a-Al2O3 with an OH site density of 7.2 sites/nm², reaction OH* + Si(nBu)(OH)3 → C4H11O3Si* + H2O (Si(nBu)(OH)3 = butyltrihydroxysilane), 1.11 nm² cell
functional: optB88-vdW//r2SCAN+rVV10
remark: not checked against measurements; one patch of a glass that a learned potential made; the slab has a lower form
reaction energy to the adsorbed products, relative to the separated reactants: -1.34 eV
reaction energy from the separated reactants to the separated products: -0.46 eV
energy cost of desorbing the volatile by-product: 0.87 eV

polar orthorhombic (Pca21) ZrO2 with La on 6.25% of the cation sites and Nb on 6.25% of the cation sites, (001) film at -2% biaxial strain, one quasi-random Zr28La2Nb2O64 cell, single domain, axis 1 the long one and 3 along the polarization as counted from fluorite
functional: LDA
remark: not checked against measurements
d33,f along the film normal: -4.31 pm/V

nitrogen-on-oxygen substitutional defect in amorphous indium-gallium-zinc oxide (In:Ga:Zn molar ratio of 3:2:1), at an O site originally bonded to Ga at 1.87 Å, Zn at 2.04 Å, Zn at 2.09 Å, In at 2.10 Å
functional: HSE06
remark: a learned potential made the glass; not checked against measurements, and a related check on crystals missed; a single hole may be bound too weakly; one site in one model; includes a lasting rearrangement of the glass
donor ionization energy (+1/0): 1.04 eV
trap level E_t − E_v (+1/0): 1.50 eV

amorphous indium gallium zinc oxide with an atomic ratio of In:Ga:Zn = 10:1:1, In atom (bonded to 6 O at 2.10 to 2.22 Å), defect-free, quenched sample 4
functional: r2SCAN
remark: such values missed their lab check, which had only other elements; a learned potential made the glass
¹¹⁵In quadrupolar coupling constant C_Q: 146 MHz
EFG asymmetry parameter η: 0.80

gas-phase reaction SeH(NiPr2) → Se + HNiPr2
functional: transition-state theory on ωB97M(2)//PBE0-D3(BJ)
remark: not checked against measurements; the products need a change of spin
log10 of the high-pressure-limit unimolecular rate constant k∞ in s⁻¹ at 200 °C: -1.8
log10 of the high-pressure-limit unimolecular rate constant k∞ in s⁻¹ at 300 °C: 0.8
log10 of the high-pressure-limit unimolecular rate constant k∞ in s⁻¹ at 400 °C: 2.6

the aqueous equilibrium [Cr(NH3)(H2O)5]³⁺ + NH3 ⇌ [Cr(NH3)2(H2O)4]³⁺ + H2O
functional: r2SCAN-D4/SMD//B3LYP-D4 with no outer waters
remark: the same calculation in ωB97M-V/SMD missed its lab check; the method's mean absolute error on like measurements is 8.8 log units
decadic logarithm of the complexation constant at 25 °C: 7.3

β-Si3N4, arsenic atom occupying a nitrogen lattice site, on the N site with 3 Si neighbours at a mean 1.74 Å, net spin 0 μB at charge 0 and 1 μB at charge -1
functional: DD-r2SCAN
remark: one charge is never the lowest (negative U)
mass-weighted displacement ΔQ between charge states 0 and -1: 2.63 amu^½ Å
peak atomic displacement for the 0/-1 charge-state pair: 0.26 Å

H interstitial in low-density amorphous InGaZnO4 (4.75 g/cm³), 168-atom sample no. 3
functional: r2SCAN + transition-state theory
remark: a learned potential made the glass; the activation energy is too high, to judge by measurements
trap-limited defect diffusivity at 100 °C as log10(D in cm²/s), E_F at the CBM, trapping in charge state -1: -22.0
trap-limited defect diffusivity at 200 °C as log10(D in cm²/s), E_F at the CBM, trapping in charge state -1: -17.7
trap-limited defect diffusivity at 300 °C as log10(D in cm²/s), E_F at the CBM, trapping in charge state -1: -14.9
trap-limited defect diffusivity at 400 °C as log10(D in cm²/s), E_F at the CBM, trapping in charge state -1: -12.8

amorphous TiO2 with 4.1 OH per nm², reaction MoCl5 → MoCl4* + Cl* at a full inhibitor layer of aniline (bound by aniline + OH* → C6H6N* + H2O; 2.7 per nm²), less one molecule per cell,, 1.46 nm² cell, gas at 10 Pa
functional: transition-state theory on HSE06-D3(BJ)//r2SCAN+rVV10
remark: not checked against measurements; one patch of a glass that a learned potential made; the product can fall back, so it assumes a further step that takes 1 s; with estimated vibrations
log₁₀ of the net reaction rate per surface site (s⁻¹) at 250 °C, side reactions ignored: -3.3
log₁₀ of the net reaction rate per surface site (s⁻¹) at 400 °C, side reactions ignored: -2.7
log₁₀ of the net reaction rate per surface site (s⁻¹) at 550 °C, side reactions ignored: -4.6

non-crystalline In-Zn oxide of metal composition In:Zn = 5:1, O atom (bonded to 3 In; 2.83 Å from the defect) at an O vacancy (charge 0; the missing O was bonded to 3 In and 1 Zn; nearest metals In at 1.8 Å, Zn at 2.4 Å, In at 2.6 Å, In at 2.7 Å and In at 3.0 Å)
functional: LAK on r2SCAN geometries
remark: such values missed their lab check; a learned potential made the glass; it may ionize in a larger cell
C_Q(¹⁷O): 4.50 MHz

InAs (#216), glide on (111) with slip vector 1/2[1-10], in the shuffle set, with 2×10²⁰ free holes per cm³
functional: HSE06 on r2SCAN geometries
remark: not checked against measurements; the cell has little or no gap
γ_usf, relaxed parallel as well as perpendicular to the slip plane: 817 mJ/m²

CH adsorbed on O-precovered Ru(0001) with 11.8 O atoms per nm², 1.02 nm² cell
functional: r2SCAN+rVV10//rev-vdW-DF2
remark: the same calculation in rev-vdW-DF2 missed its lab check on clean surfaces
ΔE_form (ref. CH4(g) and H2(g)): 1.21 eV
change in E_ads with respect to the pristine surface (positive = less strongly bound): 0.76 eV

an isolated pair of neutral Kr and Mo atoms, lowest electronic state found
functional: scalar-relativistic r2SCAN
HOMO energy at 0.3 Å: -4.37 eV
HOMO energy at 0.35 Å: -4.57 eV
HOMO energy at 0.4 Å: -4.94 eV
HOMO energy at 0.45 Å: -5.64 eV
HOMO energy at 0.5 Å: -4.47 eV
HOMO energy at 0.6 Å: -4.76 eV

amorphous HfO2 on amorphous Al2O3, O atom (bonded to 2 Hf at 2.01 to 2.12 Å and 1 Al at 2.04 Å; 2.3 Å from the defect's centre; 1.0 Å into the amorphous HfO2 from the interface) at an O vacancy (charge 0; 1.0 Å into the amorphous Al2O3 from the interface) in a stack
functional: HSE06 ΔSCF
remark: atoms' shifts narrowly missed their lab check; one small model of the interface
O 1s core-level shift relative to the same atom in the defect-free structure: 0.03 eV

am-In2O3, O atom (bonded to 4 In; 2.79 Å from the defect) at interstitial H (charge -1; as a hydroxyl; nearest metals In at 2.6 Å, In at 2.7 Å, In at 3.0 Å, In at 3.1 Å and In at 3.2 Å)
functional: r2SCAN
remark: not checked against measurements; a learned potential made the glass; it may ionize in a larger cell; metals trap two of the electrons, and in HSE06 such forms are almost never as stable as charge +1; includes a lasting rearrangement of the glass; without the cell's charged background, about 0.2 eV higher per unit of positive charge; with the core hole its sign may differ
initial-state O 1s binding energy relative to the average for oxygen in the defect-free film: 0.34 eV
change in the atom's initial-state O 1s binding energy on introducing the defect: -0.11 eV

Al-terminated Al3Ti(110) with an adlayer of CH3, 1.4 nm² cell
functional: rev-vdW-DF2
remark: not checked against measurements; at best metastable in rev-vdW-DF2
E_ads per adsorbate at 7.1 nm⁻² (average, negative = bound): -1.91 eV
E_ads per adsorbate at 8.6 nm⁻² (average, negative = bound): -1.85 eV
E_ads per adsorbate at 10.0 nm⁻² (average, negative = bound): -1.76 eV